Simulation summary

zinc-blende InP, Sn_{P}, charge -1 by HSE06 (partly with r2SCAN force constants) + T-matrix (remark: not checked against measurements; the defect's scattering is probably a little low; a charged defect's resonance can depend on the cell's size) => lowest resonance frequency in phonon scattering from the phase shifts, including broad resonances 1.6 THz
Si2H6 on Si-terminated CoSi2(111) with 0.7 iPr-DAD nm⁻² preadsorbed, 1.49 nm² cell, iPr-dad: 1,4-diisopropyl-1,4-diazabutadiene by optB88-vdW//rev-vdW-DF2 (remark: the same calculation in rev-vdW-DF2 missed its lab check on clean surfaces) => E_ads (negative if bound) -0.57 eV
HfO2/SiO2 on s-Si0.75Ge0.25(001) (pseudomorphic to Si), interstitial H (charge -1; 2.0 Å into the amorphous SiO2 from the Si0.75Ge0.25/SiO2 interface at the channel's lower face; nearest its centre are H at 0.0 Å, Si at 1.5 Å and O at 2.5 Å) in a stack by PBEsol on HSE06 geometries (remark: atoms' shifts narrowly missed their lab check; one small model of the interface; the alloy is an ordered stand-in; atoms move off their sites) => initial-state Si 2p XPS shift produced by the defect at a single atomic site 1.5 Å from its center -1.37 eV, initial-state contribution to the defect-induced O 1s binding-energy shift ΔE_B of an individual atom 2.5 Å from the defect center (algebraically 3rd highest of 3 distinct shifts at that distance) -0.43 eV, defect-induced chemical shift of the oxygen 1s binding energy (initial state, one atom, 2nd highest value among 3 environments at 2.5 Å from the defect centre) -0.34 eV, defect-induced chemical shift of the oxygen 1s binding energy (initial state, one atom, highest value among 3 environments at 2.5 Å from the defect centre) -0.19 eV, initial-state O 1s XPS shift produced by the defect at a single atomic site 2.6 Å from its center -2.00 eV, initial-state O 1s XPS shift produced by the defect at a single atomic site 2.8 Å from its center -0.45 eV
the reaction CH3CH(CH3)OH* → CH3CH(CH3)O* + H* on Ir(111) precovered with 7.8 Cl per nm², 1.03 nm² cell by optB88-vdW//rev-vdW-DF2 (remark: the same calculation in rev-vdW-DF2 missed its lab check on clean surfaces' barriers; the layer rearranges into a higher form than its reference, and a lower one may exist; the barrier may be too high, as the path starts above the reactants' lowest state; the search may have missed a lower arrangement of the layer) => forward barrier E_a,fwd, referenced to the adsorbed reactant 1.36 eV
wurtzite AlN, nearest-neighbor Y_{Al}–Be_{Al} pair, charge 0, spin 1/2, about C1 symmetry, nucleus: N with 1 Be at 1.79 Å and 3 Al at 1.88 to 1.89 Å, 2.61 Å from the atom with the most spin by r2SCAN on HSE06 geometries => ¹⁴N NQCC 1.20 MHz, atomic spin population (Voronoi partitioning) 0.165 electrons
non-crystalline In–Ga–Zn oxide with [In]:[Ga]:[Zn] = 5:1:6, Ga atom (with a share of the trapped electrons; neighbours O at 1.91, 1.92 and 2.02 Å; nearest metal Zn at 2.54 Å; 1.55 Å from the defect) at an O vacancy with one H 2.7 Å away (charge -1; as H on metal; the missing O was bonded to 1 In, 1 Ga and 1 Zn; the metals nearest to the vacant site are Ga at 1.6 Å, Zn at 1.7 Å, In at 2.3 Å, Zn at 3.2 Å and Zn at 3.7 Å) by LAK ΔSCF on r2SCAN geometries (remark: not checked against measurements; a learned potential made the glass; it may ionize in a larger cell; metals trap two of the electrons, and in HSE06 such forms are almost never as stable as charge +1; without the cell's charged background, about 0.2 eV higher per unit of positive charge) => Ga 2p core-level shift (CLS) from the mean Ga binding energy in the pristine film -0.54 eV
Ir(CO)3⁺ + F + 2e⁻ channel in electron ionization of gaseous IrF(CO)3 by CCSD(T)//ωB97X-D3(BJ) (remark: not checked against measurements) => E_th (thermochemical, 0 K) 12.33 eV
amorphous In-Ga oxide (In:Ga = 1:5), Ga atom (bonded to 4 O at 1.82 to 1.96 Å), defect-free, quenched sample 5 by HSE06 on r2SCAN geometries (remark: such values missed their lab check; a learned potential made the glass) => C_Q (e²qQ/h) of ⁷¹Ga 21.1 MHz